DFT results

Formula, Space group, Case, Theory, Remark, Result
hexagonal YRu, P63/mmc, -, rev-vdW-DF2+SOC, -, density of states within about 0.2 eV of the Fermi level 0.440 states/eV per atom
orthorhombic Ru2Ir3Ag3, Pmm2, -, PBEsol, -, density of states within about 0.2 eV of the Fermi level 1.306 states/eV per atom
cubic ZrPdCuIn, F-43m, in the unit cell of TiPdCuIn, r2SCAN, -, density of states within about 0.2 eV of the Fermi level 0.338 states/eV per atom; mean Fermi velocity 4.982 10⁵ m/s; shear modulus (Hill average) 59.04 GPa; Young's modulus (Hill average) 161.7 GPa; elastic constant C11 241.3 GPa; elastic constant C12 188.8 GPa
hexagonal Zr2SbP, P63/mmc, -, N12, -, density of states within about 0.2 eV of the Fermi level 0.233 states/eV per atom
orthorhombic Ta2AuAg, Pmma, -, MS-PBEl, -, density of states within about 0.2 eV of the Fermi level 0.844 states/eV per atom
B11 TiCu, -, shear strain of +1.5% between the [001] and [100] directions, r²SCAN+D3(BJ)-ATM, -, density of states within about 0.2 eV of the Fermi level 0.575 states/eV per atom; mean Fermi velocity 3.913 10⁵ m/s; energy relative to the unstrained cell 0.876 meV/atom; shear stress 1.363 GPa
TiV2CrC4, R3m, -, LDA, -, density of states within about 0.2 eV of the Fermi level 0.496 states/eV per atom
triclinic Li2IrBr2Cl4, P-1, "(001) in-plane biaxial strain of +2%, no out-of-plane cell relaxation", r²SCAN+D3(BJ), -, "density of states within about 0.2 eV of the Fermi level 0.790 states/eV per atom; energy relative to the unstrained cell 3.207 meV/atom; mean in-plane stress, positive in tension 1.268 GPa"
tetragonal LaAgSbF, P4/nmm, uniaxial strain ∥ [001]: -2%, AM05, -, density of states within about 0.2 eV of the Fermi level 0.035 states/eV per atom
Ni3In, P63/mmc, at 8 GPa, PBEsol, -, density of states within about 0.2 eV of the Fermi level 1.129 states/eV per atom; spin polarisation near the Fermi level -33.55 %; largest spin moment on one atom 0.153 μB
cubic Ti6IrBi, Pm-3, under an applied pressure of 6 GPa, PBEsol+SOC, "doubtful: the average over energy may be far from the value at the Fermi level itself, and can even change the other way", density of states within about 0.2 eV of the Fermi level 1.080 states/eV per atom
cubic Ta3Zn, Pm-3n, -, HSE06, doubtful, density of states within about 0.2 eV of the Fermi level 0.755 states/eV per atom
Au2InBi2, P21/m, -0.8% biaxial strain in the (100) plane, PBEsol, doubtful, density of states within about 0.2 eV of the Fermi level 0.358 states/eV per atom
NaCl-type gallium(III) arsenide, -, -, OFR2, -, density of states within about 0.2 eV of the Fermi level 0.542 states/eV per atom; mean Fermi velocity 9.163 10⁵ m/s
Ba2TiNbO6, P4/mmm, -, N12, -, density of states within about 0.2 eV of the Fermi level 0.231 states/eV per atom
hexagonal SrCuBi, P-6m2, -, MS-PBEl, -, density of states within about 0.2 eV of the Fermi level 0.272 states/eV per atom; mean Fermi velocity 3.917 10⁵ m/s